a (001) superlattice of perovskite SrTiO3 and SrSnO3 (1 and 1 cation planes in turn, stress-free) was studied in PBEsol (remark: not checked against measurements), where its excess energy over a mechanical mixture of 0.5 perovskite SrTiO3 and 0.5 perovskite SrSnO3 equals 34.6 meV per formula unit.